DFT results

* Ta2Nb2MoP5 (P-6m2), neutral Mo interstitial, 30-atom cell, from the pure elements: r²SCAN+SOC (remark: doubtful: it includes the strain energy of another functional's geometry) formation energy E_f 6.30 eV
* BSF (No. 38), neutral S self-interstitial (S_i), 24-atom simulation cell, with respect to the elemental phases: HSE06+D3(BJ) (remark: doubtful: it includes the strain energy of another functional's geometry) formation energy E_f 0.96 eV
* SrBiAsO5 (No. 2), neutral As vacancy (V_As), 32-atom simulation cell, with respect to the elemental phases: DFT-HSE06 formation energy E_f 8.17 eV
* ordered Cd0.2Zn0.8Se0.8Te0.2 (No. 8), neutral Li interstitial (Li_i), 30-atom simulation cell, with respect to the elemental phases: SCAN+rVV10 (remark: doubtful: it includes the strain energy of another functional's geometry) formation energy E_f 0.05 eV
* RuIrNi2Al4 (No. 166), neutral Ir vacancy (V_Ir), 32-atom simulation cell, with respect to the elemental phases: DFT (LDA) (remark: doubtful: it includes the strain energy of another functional's geometry) formation energy E_f 1.65 eV
* CuTiGe (P63mc), neutral Cu vacancy, 36-atom cell, from the pure elements: DFT-r2SCAN formation energy E_f 0.19 eV
* CuSbS2 (copper antimony disulfide) (No. 2), neutral S vacancy (V_S) (4-fold site), 32-atom simulation cell, with respect to the elemental phases: DFT-PBEsol formation energy E_f 1.28 eV
* Ge5Si7 (Pm), neutral Ge vacancy (site 2 of 5), 24-atom cell, Si-rich: DFT-PBEsol formation energy E_f 2.58 eV
* ordered In0.5Ga0.375Al0.125Sb (No. 8), neutral In-on-Ga antisite defect (In_Ga) (site 3 of 3), 32-atom simulation cell, with respect to the elemental phases: r²SCAN+rVV10 (remark: doubtful: it includes the strain energy of another functional's geometry) formation energy E_f -0.11 eV
* Sc4Sb3Se (No. 25), neutral Se vacancy (V_Se), 32-atom simulation cell, with respect to the elemental phases: DFT (LDA) (remark: doubtful: it includes the strain energy of another functional's geometry) formation energy E_f 4.84 eV
* Zr3Pd12In (No. 123), neutral Zr vacancy (V_Zr) (site 2 of 2), 32-atom simulation cell, with respect to the elemental phases: SG4 (remark: doubtful: it includes the strain energy of another functional's geometry) formation energy E_f 5.66 eV
* ordered W0.75Mo0.25SSe0.5Te0.5 (No. 156), neutral Mo vacancy (V_Mo), 48-atom simulation cell, with respect to the elemental phases: MACE-MPA-0+D3(BJ) (machine-learned potential) formation energy E_f 4.88 eV
* Hf4NiAl (No. 124), neutral Ni-on-Al antisite defect (Ni_Al), 24-atom simulation cell, with respect to the elemental phases: MACE-MPA-0 (machine-learned potential) formation energy E_f -0.18 eV
* Mg3Pd4Al (No. 139), neutral Al-on-Pd antisite defect (Al_Pd), 32-atom simulation cell, with respect to the elemental phases: PET-MAD-S 1.6 (machine-learned potential) formation energy E_f 1.57 eV
* ordered Mg0.25Zn0.75Se0.75Te0.25 (No. 156), neutral Mg self-interstitial (Mg_i), 32-atom simulation cell, with respect to the elemental phases: optB88-vdW (remark: doubtful: it includes the strain energy of another functional's geometry) formation energy E_f 0.99 eV
* RuCo6Cu5 (Pm), neutral Cu vacancy (next to 4 Co and 8 Cu), 48-atom cell, from the pure elements: DFT-r2SCAN formation energy E_f 1.33 eV
* La4Ni3Sb8 (No. 115), neutral Sb vacancy (V_Sb) (site 3 of 4), 30-atom simulation cell, with respect to the elemental phases: DFT-PBEsol (remark: doubtful) formation energy E_f 2.88 eV
* ordered Ga0.5Al1.5BP3 (No. 5), neutral Cu interstitial (Cu_i), 36-atom simulation cell, with respect to the elemental phases: DFT (LDA) (remark: doubtful: it includes the strain energy of another functional's geometry) formation energy E_f 1.67 eV
* Sc2Ag3 (No. 139), neutral N interstitial (N_i), supercell of 25 atoms, under scandium-rich conditions: OFR2 (remark: doubtful: it includes the strain energy of another functional's geometry) formation energy E_f -1.96 eV
* MgAu5Al (No. 123), neutral Au vacancy (V_Au) (11-fold site), 28-atom simulation cell, with respect to the elemental phases: DFT-HSE06 (remark: doubtful: it includes the strain energy of another functional's geometry) formation energy E_f 0.95 eV
* KCr5Se8 (No. 12), neutral Se self-interstitial (Se_i), 28-atom simulation cell, with respect to the elemental phases: r²SCAN+rVV10 (remark: doubtful: it includes the strain energy of another functional's geometry) formation energy E_f 1.79 eV
* Fe3Co (No. 129), neutral Co vacancy (V_Co), supercell of 32 atoms, under cobalt-rich conditions: MACE-MPA-0 (machine-learned potential) formation energy E_f 2.17 eV
* paraelectric antimony sulfide iodide (No. 62), neutral I vacancy (V_I), 24-atom simulation cell, with respect to the elemental phases: r²SCAN+rVV10 formation energy E_f 2.38 eV
* Be2ZnTe3 (Cc), neutral Be vacancy (site 2 of 2), 36-atom cell, from the pure elements: r²SCAN+D4 (remark: doubtful: it includes the strain energy of another functional's geometry) formation energy E_f 2.46 eV